DFT results

1. HfWO5 (space group Pmm2), +2% biaxial strain in the (001) plane, other dimensions held: r2SCAN meta-GGA energy relative to the unstrained cell 15.87 meV/atom, mean in-plane stress, positive in tension 8.972 GPa